Computed values

Within ωB97X-D3(BJ), the product complex of the gas-phase reaction Mo(N(CH3)2)4 + cyclo[NHSiH2NHSiH2] → Mo(cyclo[NSiH2NHSiH2])(N(CH3)2)3 + HN(CH3)2 (singlet; second reactant: a molecular model of a silazane ring of two Si; surface modeled: silicon nitride) is found to have a r_H–N (bond formed during the reaction) of 1.02 angstrom and a MBO of the H–N bond that forms in the reaction of 0.92.

Within r2SCAN meta-GGA, an O atom (bonded to 1 In and 2 Ga; 3.85 Å from the defect) at an O vacancy (charge +2; the missing O was bonded to 2 Ga and 1 Zn; nearest metals Ga at 1.9 Å, Zn at 2.1 Å, Ga at 2.6 Å, Ga at 3.4 Å and Ga at 3.4 Å) in amorphous InGaZnO_x (In/Ga/Zn molar ratio 1/4/1) (remark: such values missed their lab check; a learned potential made the glass; includes a lasting rearrangement of the glass) is found to have a ¹⁷O QCC (C_Q) of 4.83 MHz and a ηQ of 0.47.

Within r²SCAN ΔSCF on r²SCAN+rVV10 geometries, a Se atom (bonded to 2 H, and to Ti of the surface) of intact adsorbed H2Se on bare, unpassivated (100) TiN (surface concentration Γ = 0.86 nm⁻²) (remark: not checked against measurements) is found to have an EB(Se 3d5/2) + Φ(adsorbate-free surface) − EB(Se 3d5/2 of Se bonded to 2 H in gas-phase H2Se) of -2.85 eV, an initial-state Se 3d5/2 binding energy shift (vs. Se bound to 2 H in gaseous H2Se, work function of the adsorbate-free surface added) of 0.69 eV and a final-state (FS) term of the Se 3d5/2 CLS (ref. Se bound to 2 H in H2Se gas, adsorbate-free surface WF added) of -3.54 eV.

Within RPBE//rev-vdW-DF2, the surface reaction CH3CH_ads → CH3C_ads + H_ads on single-crystal Ir(100) is found to have an energy barrier for the surface reaction from the adsorbed initial state of 0.22 eV.

An O atom (bonded to 3 In at 2.01 to 2.07 Å) in amorphous InGaZnO_x (In/Ga/Zn molar ratio 10/1/1) (pristine, quenched model 7) was studied in r2SCAN meta-GGA (remark: such values missed their lab check; a learned potential made the glass), where its ¹⁷O QCC (C_Q) equals 5.52 MHz and its ηQ equals 0.54.

Within TASK on r²SCAN+rVV10 geometries, a polar Pca2_1 Hf0.5Zr0.5O2(001) slab between the (110) faces of two molybdenum electrodes shorted together (t = 8 cation layers, cation-ordered, Mo (bcc) strained to lattice-match the film, abrupt monodomain model, P = 0 for cubic fluorite, 1/2 excess F per outermost cation site at the upper interface) (remark: not checked against measurements; such voltages were far off in lab checks, mostly with the wrong sign) is found to have a built-in voltage Vbi (top minus bottom electron barrier, D = 0) of 0.02 V.

Within ωB97M-V/C-PCM//B3LYP-D4, the aqueous oxidation of the Si-H bond of Si(SiH3)2(OH)-H (a cluster model of silicon) by ClO⁻ (3 further explicit waters, etchant at 1 mol/L, multistep oxidation) (remark: this method missed its lab check; the change with temperature is unreliable; only the oxidant's O transfer was searched, and its Cl transfer may be much faster) is found to have a log10 of the pseudo-first-order Eyring rate constant per bond in s⁻¹ at 80 °C and 1 mol/L etchant of 1.5.

Within DD-PBE0 on HSE06 geometries, Ga_Al–Ge_Al in sapphire (Al2O3) (charge 0, spin 1/2, about C3 symmetry, nucleus: Al with 6 O at 1.84 to 1.99 Å, 3.47 Å from the atom with the most spin, mean of 3 alike) (remark: this charge is never the stable one; the isotropic part lacks core polarization) is found to have an isotropic ²⁷Al HFCC of 3.01 MHz and a ²⁷Al dipolar hyperfine coupling b (A∥ = a_iso + 2b) of 0.73 MHz.

Within DFT (PBEsol), N_i in Cu2Al3 [P-3m1] (one host Cu atom pushed out of its lattice position) (remark: not checked against measurements; a lower pair with a displaced host atom isn't counted) is found to have a formation energy relative to the most stable N site in the extreme Cu-rich limit, where a native defect has zero formation energy of 0.00 eV, a formation energy relative to the most stable N site in the extreme Al-rich limit, where a native defect has zero formation energy of 0.31 eV and a formation energy relative to the most stable N site, at the midpoint of the chemical potential range of 0.11 eV.

The recoil ejection of Hf from the surface of HfO2(-111) (monoclinic, clean surface) (28.91 eV recoil of an Hf lying 0.91 Å below the topmost atom (6 Hf-O bonds to the surface) at 25° to the outward normal, random open azimuth, 1.31 nm² supercell, 0 K, one trajectory) was studied in r²SCAN molecular dynamics (remark: may be off, as the trajectory didn't conserve energy well), where its rise in potential energy 94.41 fs into the simulation equals 14.78 eV, its rise in potential energy 120 fs into the simulation equals 15.14 eV, its rise in potential energy 152.74 fs into the simulation equals 15.74 eV, its rise in potential energy 186.73 fs into the simulation equals 17.94 eV, its rise in potential energy 218.57 fs into the simulation equals 18.72 eV and its rise in potential energy 260.73 fs into the simulation equals 19.95 eV.

an extra Ni atom in amorphous InGaZnO4 (charge +2, mean over cells) was studied in r²SCAN+rVV10 on r²SCAN geometries (remark: not checked against measurements; a learned potential made the glass), where its effective migration barrier over 10 Å, measured from the lowest site equals 2.15 eV.

Within HSE06 hybrid DFT, Ga on As's site next to Ga on As's site in zinc-blende GaAs [F-43m] (charge 0, spin 1, about Cs symmetry, nucleus: Ga with 3 As at 2.44 to 2.52 Å and 1 Ga at 2.56 Å, 2.56 Å from the atom with the most spin, mean of 2 alike) (remark: the ground state is unsure) is found to have a Voronoi atomic spin population ρ of 0.030 electrons, a spin-up minus spin-down s occupation in the atom's PAW sphere of 0.003 electrons, a p contribution to the site's PAW-sphere spin magnetisation of 0.015 electrons and a d-orbital spin population in the atom's PAW sphere of 0.005 electrons.

The etch step (*Ge)GeF3 → *GeF + GeF2(g) (GeF2 leaving; once the site has reacted with 2 F2) on Si0.5Ge0.5(100)-(2×1), with one F on each dimer atom (simulation cell with a 1.22 nm² cross-section parallel to the surface) was studied in r²SCAN+rVV10 (remark: not checked against measurements; one random arrangement of the alloy; other bonds change too), where its reaction energy excluding product desorption equals 0.83 eV.

Within HSE06 ΔSCF, an O atom (bonded to 1 Si at 1.62 Å and 1 Sb at 1.98 Å with an angle of 135°; bonded to the added Sb; 1.7 Å into the amorphous SiO2 from the interface) at a Si dangling bond (backed by three O) with Sb in place of the Si (charge 0; 3.0 Å into the amorphous SiO2 from the interface) in a stack of SiO2/Si(001) (remark: atoms' shifts narrowly missed their lab check; one small model of the interface) is found to have an O 1s binding energy shift relative to the average inside the defect-free amorphous SiO2 of -1.52 eV.

a substrate-free ZrO2 film 6 cation layers thick, cut parallel to the (-111) plane of the monoclinic P21/c crystal (clean surfaces, 1 Be substituting for Zr and 1 O vacancy per 44 Å² cell, dopants in the central layers) was studied in LDA on r²SCAN+rVV10 geometries (remark: not checked against measurements), where its doping energy per Be atom, wurtzite BeO source and m-ZrO2 sink equals 3.194 eV per Be and its absolute change on doping in the vacuum-level difference between the two faces equals 0.29 eV.

Within transition-state theory with Eckart tunneling on ωB97M-V//ωB97X-D3(BJ), the gas-phase protonolysis of CpRh(butadiene) by PH3, giving Rh(CH2CHCHCH2)(PH2) and CpH (remark: this method missed its lab check on rates) is found to have a base-10 logarithm of the high-pressure-limit probability of reaction per collision at 100 °C of -23.8, a base-10 logarithm of the high-pressure-limit probability of reaction per collision at 200 °C of -19.7, a base-10 logarithm of the high-pressure-limit probability of reaction per collision at 300 °C of -17.0 and a base-10 logarithm of the high-pressure-limit probability of reaction per collision at 400 °C of -15.1.

SiH4* → SiH3* + H* on Ru(0001) already carrying 6.9 × 10¹⁴ Cl adatoms/cm² (1.02 nm² of surface per periodic cell) was studied in optB88-vdW//rev-vdW-DF2 (remark: the same calculation in rev-vdW-DF2 missed its lab check on clean surfaces' barriers), where its reverse activation barrier from the separately adsorbed products equals 0.42 eV.

Within HSE06 on r²SCAN geometries, an In atom (bonded to 6 O at 2.15 to 2.37 Å) in amorphous InGaZnO_x (In/Ga/Zn molar ratio 3/2/1) (pristine, quenched model 7) (remark: such values missed their lab check, which had only other elements; a learned potential made the glass) is found to have a ¹¹⁵In quadrupolar coupling constant C_Q of -72 MHz.

Within RPBE at r²SCAN's lattice, Mn_Ga–Si_Ga in GaN (charge +1, Cs symmetry, local vibrational mode: the highest of 8, mainly a stretch of N-Si) is found to have a harm. freq. of 800 cm-1.

the formation of HCOO* and H* from HCOOH* on the Mo(110) slab with Cp preadsorbed at a surface density of 2.3 nm⁻² (1.75 nm² of surface per periodic cell) was studied in harmonic transition-state theory on RPBE//rev-vdW-DF2, where its log10 kf(200 °C) in s⁻¹ equals 8.8, its log10 kf(300 °C) in s⁻¹ equals 9.6 and its log10 kf(400 °C) in s⁻¹ equals 10.1.

Within PBEsol on HSE06 geometries, S_Si–N_i in Si (charge 0, spin 1/2, about Cs symmetry, nucleus: Si with 4 Si at 2.36 to 2.37 Å, 5.91 Å from the atom with the most spin, mean of 2 alike) (remark: the cell is far too small for this state; the isotropic part lacks core polarization) is found to have an isotropic hyperfine constant a(²⁹Si) of -20.6 MHz and an anisotropic ²⁹Si hyperfine constant b (A∥ = a + 2b) of -0.48 MHz.

cubic SiC (3C, F-43m) with 3.12% of the carbon atoms replaced by manganese (1.5×10²¹ cm⁻³) (periodic neutral dopants, r2SCAN lattice of the undoped material, dopant site symmetry m, SOC not included) was studied in TASK on r²SCAN geometries (remark: not checked against measurements; another form is close in energy, and other methods may prefer it), where its calculated mean energy of the second-lowest minority-spin Mn d level in the gap (above the valence band edge) equals 1.67 eV, its calculated bottom of the second-lowest minority-spin Mn d level in the gap (above the valence band edge) equals 1.30 eV, its calculated top of the second-lowest minority-spin Mn d level in the gap (above the valence band edge) equals 1.98 eV, its filling of the second-lowest minority-spin Mn d level in the gap equals 100 % and its share on Mn of the second-lowest minority-spin Mn d level in the gap equals 64 %.

C2H4(ads) on clean Al(111) (coverage 0.91 × 10¹⁴ cm⁻², molecular state) was studied in rev-vdW-DF2 (remark: the same calculation in r2SCAN+rVV10 missed its lab check), where its electronic adsorption energy ΔE_ads, exothermic negative equals -0.50 eV.

Ag_Si in 3C-SiC (3C polytype, charge 0, spin 3/2, about Td symmetry, nucleus: Si with 4 C at 1.88 to 1.89 Å, 5.34 Å from the atom with the most spin, mean of 12 alike) was studied in HSE06 hybrid DFT (remark: the isotropic part lacks core polarization), where its isotropic hyperfine constant a(²⁹Si) equals 0.69 MHz and its anisotropic ²⁹Si hyperfine constant b (A∥ = a + 2b) equals -0.13 MHz.

Within LAK on r²SCAN geometries, an In atom (neighbours O at 2.10, 2.16, 2.21 and 2.24 Å; H at 2.16 Å; nearest metal Zn at 2.79 Å; 1.94 Å from the defect) with the most spin in its sphere at an O vacancy holding one H (charge 0; as H on metal; the missing O was bonded to 3 In and 1 Zn; nearest metals Zn at 1.8 Å, In at 1.9 Å, In at 2.3 Å, In at 2.3 Å and Ga at 3.5 Å) in InGaZnO4 with an amorphous structure (remark: a learned potential made the glass; it may ionize in a larger cell; this form is never the stable one in HSE06) is found to have a s-like net spin within the atom's PAW radius of 0.137 electrons, a p spin population ρp inside the atom's PAW sphere of 0.079 electrons and a d-orbital spin population in the atom's PAW sphere of 0.002 electrons.

The band of the C-C stretch of CH3 bonded to C (the lower in wavenumber of 2 such; one mode per cell) at the reacting site after the step O-HfCl3* + iPrOH → O-HfCl2(OiPr)* + HCl (earlier: HfCl4 binds at O-H and loses Cl as HCl) on α-cristobalite SiO2(101) with 4.9 single silanols per nm² (1.6 nm² cell) was studied in rev-vdW-DF2 (remark: the product may have lower forms), where its mean bond distance of the stretching bonds equals 1.523 angstrom.

Within DD-RSH-CAM, Be_Nb in ζ-Nb2O5 (remark: this charge state isn't settled) is found to have a closest beryllium–oxygen distance, charge state -3 of 1.52 angstrom and a distance of the Be atom from the lattice site, charge -3 of 1.03 angstrom.

the reactant complex of the gas-phase oxidative addition Rh(C2H4)(acac) + PH3 → RhH(C2H4)(acac)(PH2) (singlet; acac: acetylacetonate) was studied in ωB97X-D3(BJ), where its S_rel (298 K, 1 bar, separated reactants as zero) equals -151.1 J/(mol K) and its net charge of the first reactant fragment from Hirshfeld population analysis equals -0.15 e.

Decohesion between adjacent (110) planes in TaN [Fm-3m] (cleaved between atomic layers 1.55 Å apart, each surface terminated by both Ta and N) was studied in RPBE on rescaled r²SCAN geometries (remark: not checked against measurements; in r2SCAN the structure is unstable, or nearly so, even before it's strained), where its peak cohesive stress in unrelaxed cleavage, approximated by the stress at r2SCAN's peak-stress opening equals 33.1 GPa.

An H atom (neighbours Zn at 1.63 Å (which has 3 O), Zn at 1.64 Å (3 O); nearest O at 2.41 and 2.53 Å) at interstitial H (charge -1; as H on metal; nearest metals Zn at 1.6 Å, Zn at 1.6 Å, Zn at 2.6 Å, Zn at 2.7 Å and Zn at 2.9 Å) in amorphous In-Zn mixed oxide with a molar In-to-Zn ratio of 1:5 was studied in HSE06 on r²SCAN geometries (remark: such values missed their lab check, which had only other elements; a learned potential made the glass; the structure isn't a minimum in HSE06; usually not the lowest form at this charge; includes a lasting rearrangement of the glass), where its nuclear quadrupole coupling constant C_Q of ²H equals 0.063 MHz and its ηQ equals 0.62.

Within PBE0-D3(BJ)/SMD//B3LYP-D4, Si–Si bond oxidation in SiH(SiH3)2-SiH3 (Si cluster model) by aqueous HO2⁻ (microsolvated by 6 additional H2O, c(etchant) = 1 mol/L, oxidation in multiple steps) (remark: this method missed its lab check; the change with temperature is unreliable) is found to have a log10 of the pseudo-first-order Eyring rate constant per bond in s⁻¹ at 80 °C and 1 mol/L etchant of 3.0.

MoO2Cl2⁻ formation by DEA to MoO2Cl2·THF with loss of THF in the gas phase (thf: tetrahydrofuran) was studied in B2GP-PLYP-D3(BJ)//ωB97X-D3(BJ) (remark: not checked against measurements), where its reaction threshold energy from thermochemistry at 0 K equals -1.72 eV.